Simulation summary

Compound	Space group	Functional	Remark	top zone-centre optical mode [cm-1]
Rh$_3$Ni	No. 139	DFT-PBEsol	without LO-TO splitting	251